Simulation summary

Crystal & Symmetry & System & Method & Remark & Electron-phonon resistivity at 300 K [μΩ·cm] & experimental value \\
\hline
SnInAu & P4$_{2}$/mmc, No. 131 & - & r2SCAN meta-GGA & - & 13.4 & - \\
Sc3InB4 & Pmmm & - & GGA-PBEsol & - & 18.4 & - \\
tantalum nitride & Pm$\bar{3}$m, No. 221 & using the WN cell parameters & GGA-PBEsol & doubtful & 98.4 & unstrained TaN (hexagonal): resistivity = 128 μΩ cm (298 K) \\
CuAgCa & P4/nmm, No. 129 & - & r2SCAN meta-GGA & - & 9.6 & - \\